DFT results

With r²SCAN, we obtain for Hf2ZrGeO8 (space group I-42m) a largest longitudinal piezoelectric stress coefficient of 2.50 C/m², a largest longitudinal piezoelectric voltage coefficient of 181.0 mV m/N, a hydrostatic piezoelectric coefficient of 0.0 pC/N, a largest coupling of a longitudinal thickness vibration of 10.0 %, a largest coupling of a shear thickness vibration of 78.2 % and a largest transverse coefficient e31,f of a clamped film of 8.42 C/m².
Calculations on Sr2Ca2Sb2O (space group I4/mmm) with strained cells' stresses (r²SCAN+rVV10) yield a longitudinal modulus, as AMSET was given it of 99 GPa.
With G0W0 from r²SCAN, we obtain for Al5As3S3 (space group Cm, No. 8) (start: r²SCAN, carriers: holes) a hole mass by G0W0, in the lightest direction of 0.32 mₑ, a hole mass by G0W0, in the heaviest direction of 5.75 mₑ, an assured density-of-states mass of the holes by G0W0 of 0.70 mₑ, a complexity factor of the holes by G0W0 of 1.8 and an assured complexity factor of the holes by G0W0 of 1.8.
With r²SCAN, we obtain for the lanthanum platinum aluminum silicide La2Pt4AlSi3 (space group P-4m2, No. 115) a density of 10.47 g/cm³, an energy above competing phases of -6 meV/atom, a cohesive energy of 6.02 eV/atom and a states at Fermi level of 0.49 per eV per atom.
Calculations on rutile SnO2 (temperature: 600, doping: 21) with r²SCAN yield a ratio of the best axis's peak power factor with electrons at 600 K to the worst axis's at that doping of 1.2, a complexity factor with 10²¹ holes per cm³ at 600 K of 0.8 and a ratio of the best axis's peak power factor with holes at 600 K to the worst axis's at that doping of 1.1.
Calculations on Na5AgI4 (space group I4/mmm) with HSE yield a theoretical band gap of 1.43 eV.
With r²SCAN, we obtain for the Ca-Pd-Cu compound CaPdCu (space group Pnma, No. 62) a density of 6.12 g/cm³, a cohesive energy of 3.78 eV/atom and a states at Fermi level of 0.332 per eV per atom.
With HSE, we obtain for the silver ruthenium fluoride Ag2RuF6 (space group C2/m, No. 12) a theoretical least direct gap of 2.44 eV.
With r²SCAN, we obtain for Ag2GeS3 (space group P21/c, No. 14) a net moment of 0.00 μB/atom.
With TASK, we obtain for the barium zirconium oxide BaZr2O5 (space group Cmcm, No. 63) a theoretical excess of the least direct gap over the band gap in TASK of 0.00 eV.
With AMSET without the carriers' screening of phonons (r²SCAN's bands fitted to HSE06's, with spin-orbit coupling), we obtain for TlBr2 (space group Pnna) a share of polar phonons in the pure crystal's scattering of holes at 600 K of 93 %, a ratio of the best axis's peak power factor with holes at 600 K by AMSET to the worst axis's at that doping of 1.8, a peak power factor with holes at 600 K by AMSET along the best axis of 0.4 μW/(cm K²), a conductivity with 10¹⁹ holes per cm³ at 600 K by AMSET of 0.00 S/cm and a mobility with 10¹⁹ holes per cm³ at 600 K by AMSET of 0.0 cm²/(V s).
Calculations on the zirconium palladium germanide ZrPdGe (space group Pnma, No. 62) with r²SCAN yield a spin polarisation of the current, negative for the minority spin of 0.00 %, a lowest plasma frequency of any direction of 0.83 eV, a highest plasma frequency of any direction of 1.11 eV, a resistivity times mean free path of 183.1 10⁻¹⁶ Ω m², a resistivity times mean free path, along the best axis of 130.5 10⁻¹⁶ Ω m² and a resistivity times mean free path, along the worst axis of 239.0 10⁻¹⁶ Ω m².